Simulation summary

We ran r2SCAN with HSE06 band edges on chalcopyrite BeSiAs2 in I-42d, no. 122 and found that its Fermi-level limit for hole doping measured upward from the top of the valence band is -0.38 eV and its EC − EF at the n-type dopability limit is 0.16 eV. We ran r2SCAN with HSE06 band edges on monoclinic La1 Nb7 O12 in P2_1/c, no. 14 and found that its Fermi-level limit for hole doping measured upward from the top of the valence band is -0.34 eV and its EC − EF at the n-type dopability limit is -0.12 eV. We ran r2SCAN with HSE06 band edges on lithium niobate-type zinc metagermanate and found that its Fermi-level limit for hole doping measured upward from the top of the valence band is 1.80 eV and its EC − EF at the n-type dopability limit is -0.12 eV. When rhombohedral cadmium carbodiimide in R-3m, no. 166 is calculated with r2SCAN with HSE06 band edges, the Fermi-level limit for hole doping measured upward from the top of the valence band is 0.53 eV and the EC − EF at the n-type dopability limit is 0.97 eV. When monoclinic Al3 N4 Sc1 in Cm, no. 8 is calculated with r2SCAN with HSE06 band edges (remark: only lower bounds), the Fermi-level limit for hole doping measured upward from the top of the valence band is 0.82 eV and the EC − EF at the n-type dopability limit is -0.21 eV. When orthorhombic O6 Pt3 Zn1 in Cmmm, no. 65 is calculated with r2SCAN with HSE06 band edges, the Fermi-level limit for hole doping measured upward from the top of the valence band is -0.96 eV and the EC − EF at the n-type dopability limit is 0.61 eV. We ran r2SCAN with HSE06 band edges on zircon-type ScPO4 in I41/amd (remark: only lower bounds) and found that its Fermi-level limit for hole doping measured upward from the top of the valence band is 0.87 eV and its EC − EF at the n-type dopability limit is 1.10 eV. We ran r2SCAN+rVV10 with HSE06 band edges on 2H-molybdenum(IV) telluride and found that its Fermi-level limit for hole doping measured upward from the top of the valence band is -1.19 eV and its EC − EF at the n-type dopability limit is -0.85 eV. We ran r2SCAN+rVV10 with HSE06 band edges on rhombohedral Al1 Cd1 Sb1 Te1 in R3m, no. 160 and found that its Fermi-level limit for hole doping measured upward from the top of the valence band is 0.28 eV and its EC − EF at the n-type dopability limit is 0.40 eV. We ran r2SCAN with HSE06 band edges on monoclinic Ca9 Cd1 O10 in C2/m, no. 12 (remark: only lower bounds) and found that its Fermi-level limit for hole doping measured upward from the top of the valence band is 0.24 eV and its EC − EF at the n-type dopability limit is 1.46 eV. We ran r2SCAN with HSE06 band edges on orthorhombic O3 Sr2 Zn1 in Pnma, no. 62 and found that its Fermi-level limit for hole doping measured upward from the top of the valence band is 0.54 eV and its EC − EF at the n-type dopability limit is 0.75 eV. When monoclinic O9 Ta2 Te2 in P2_1/c, no. 14 is calculated with r2SCAN with HSE06 band edges, the Fermi-level limit for hole doping measured upward from the top of the valence band is 1.78 eV. When orthorhombic B1 F1 N2 Sr2 in Pnma, no. 62 is calculated with r2SCAN with HSE06 band edges (remark: only lower bounds), the Fermi-level limit for hole doping measured upward from the top of the valence band is 1.07 eV and the EC − EF at the n-type dopability limit is -0.37 eV. We ran r2SCAN+rVV10 with HSE06 band edges on orthorhombic S7 Sb2 Ta2 in Imm2, no. 44 and found that its Fermi-level limit for hole doping measured upward from the top of the valence band is -0.17 eV. When orthorhombic B5 Bi3 O12 in Pnma, no. 62 is calculated with r2SCAN+rVV10 with HSE06 band edges, the Fermi-level limit for hole doping measured upward from the top of the valence band is 1.11 eV and the EC − EF at the n-type dopability limit is 1.86 eV. We ran r2SCAN with HSE06 band edges on Suzuki phase Na6CdCl8 (remark: only lower bounds) and found that its Fermi-level limit for hole doping measured upward from the top of the valence band is 1.07 eV and its EC − EF at the n-type dopability limit is 1.39 eV.